Calculated properties

According to DFT-PBEsol, CdCu4MgSe8Si2 (space group Pm, No. 6) (+1% (001) biaxial strain) has an a-axis lattice constant of 6.568 Å, a b-axis length of 8.036 Å, a unit cell dimension c of 6.681 Å, a mass density of 5.080 g/cm3, an average distance from each atom to its closest neighbor of 2.367 Å and a minimum first-shell coordination distance d_min of Cd of 2.629 Å. At the DFT-PBEsol level, TiCoSi (space group P-62m) (+1.5% uniaxial strain along [0001]) shows an a-axis lattice constant of 5.938 Å, a unit cell dimension c of 3.740 Å, a mass density of 5.885 g/cm3, an average distance from each atom to its closest neighbor of 2.394 Å, a minimum first-shell coordination distance d_min of Si of 2.300 Å and a longest Si–neighbour distance in the first coordination sphere of 2.600 Å. According to DFT-PBE, Cd2PbSSe2 (space group P-3m1, No. 164) (+1.2% (0001) biaxial strain) has an a-axis lattice constant of 4.155 Å, a unit cell dimension c of 9.987 Å, a mass density of 6.919 g/cm3, an average distance from each atom to its closest neighbor of 2.883 Å, a minimum first-shell coordination distance d_min of S of 2.830 Å and a longest S–neighbour distance in the first coordination sphere of 2.830 Å. At the DFT-PBEsol level, TaNbZr2Si4 (space group Pmmm) (at 2.5 GPa) shows an a-axis lattice constant of 3.685 Å, a b-axis length of 4.617 Å, a unit cell dimension c of 7.587 Å, a mass density of 7.315 g/cm3 and an average distance from each atom to its closest neighbor of 2.619 Å. According to DFT-PBE, HfO3Pd (space group R-3, No. 148) (under uniaxial strain of +2% in the [0001] direction) has an a-axis lattice constant of 5.460 Å, a unit cell dimension c of 15.08 Å, a mass density of 8.521 g/cm3, an average distance from each atom to its closest neighbor of 2.086 Å, a minimum first-shell coordination distance d_min of Hf of 2.038 Å and a longest Hf–neighbour distance in the first coordination sphere of 2.192 Å. At the rVV10 level, AlBGa2N4 (space group Cm, No. 8) (6 GPa) shows an a-axis lattice constant of 12.83 Å, a b-axis length of 2.925 Å, a unit cell dimension c of 5.251 Å, a mass density of 4.311 g/cm3, an average distance from each atom to its closest neighbor of 1.685 Å and a minimum first-shell coordination distance d_min of N of 1.419 Å. At the DFT-PBEsol level, AlGaIn2O6 (space group Cm, No. 8) shows an a-axis lattice constant of 12.93 Å, a b-axis length of 3.202 Å, a unit cell dimension c of 5.971 Å, a mass density of 5.790 g/cm3, an average distance from each atom to its closest neighbor of 1.873 Å and a β (conventional cell) of 101.4 °. At the DFT-PBE level, MnPt3O8 (space group C2/m) (-1.5% biaxial strain in the (001) plane) shows an a-axis lattice constant of 8.815 Å, a b-axis length of 6.134 Å, a unit cell dimension c of 4.688 Å, a mass density of 10.06 g/cm3, an average distance from each atom to its closest neighbor of 1.954 Å and a minimum first-shell coordination distance d_min of Pt of 2.003 Å. In experiments on CdSnAs2 (I-42d), a = 6.093, c = 11.936 Å (chalcopyrite, 300 K) and the density is 5.72 g/cm³ (chalcopyrite). According to DFT-r2SCAN, chalcopyrite cadmium tin diarsenide has an a-axis lattice constant of 6.144 Å, a unit cell dimension c of 12.04 Å, a mass density of 5.569 g/cm3, an average distance from each atom to its closest neighbor of 2.634 Å and a d_min(Sn–any atom) of 2.626 Å. At the PBE+U level, NiO8Ta2Zn2 (space group C2/c, No. 15) shows an a-axis lattice constant of 19.23 Å, a b-axis length of 5.916 Å, a unit cell dimension c of 5.268 Å and a β (conventional cell) of 90.20 °. According to PBE+U, Al3EuGaRh (space group Pmma, No. 51) has an a-axis lattice constant of 7.806 Å, a b-axis length of 4.140 Å and a unit cell dimension c of 7.145 Å. At the DFT-PBEsol level, Bi2FeNiO6 (space group R3, No. 146) shows an a-axis lattice constant of 5.455 Å, a unit cell dimension c of 13.17 Å, a mass density of 9.226 g/cm3, an average distance from each atom to its closest neighbor of 2.005 Å, a minimum first-shell coordination distance d_min of Ni of 1.981 Å and a longest Ni–neighbour distance in the first coordination sphere of 2.054 Å. According to DFT-PBE, RuCo11 (space group Pmm2) (-1% biaxial strain in the (001) plane) has an a-axis lattice constant of 2.496 Å, a b-axis length of 12.04 Å, a unit cell dimension c of 4.402 Å, a mass density of 9.408 g/cm3, an average distance from each atom to its closest neighbor of 2.457 Å and a minimum first-shell coordination distance d_min of Co of 2.437 Å. According to DFT-PBE, CHf4N2 (space group I-4m2, No. 119) (under uniaxial strain of -0.75% in the [110] direction) has an a-axis lattice constant of 4.558 Å, a unit cell dimension c of 9.220 Å, a mass density of 13.07 g/cm3, an average distance from each atom to its closest neighbor of 2.246 Å, a minimum first-shell coordination distance d_min of C of 2.282 Å and a longest C–neighbour distance in the first coordination sphere of 2.300 Å. According to DFT-PBE, Cl3P3Pb2Ti2 (space group P-6m2, No. 187) (1.5 GPa) has an a-axis lattice constant of 6.285 Å, a unit cell dimension c of 6.031 Å, a mass density of 5.710 g/cm3, an average distance from each atom to its closest neighbor of 2.630 Å, a minimum first-shell coordination distance d_min of Pb of 3.143 Å and a longest Pb–neighbour distance in the first coordination sphere of 3.855 Å. Experimentally, InAs (F-43m) has a density of 5.655 g/cm³ (single crystal, 293 K). According to DFT-PBE, indium monoarsenide (space group Pa-3, No. 205) has an a-axis lattice constant of 7.542 Å, a mass density of 5.875 g/cm3 and an average distance from each atom to its closest neighbor of 2.647 Å.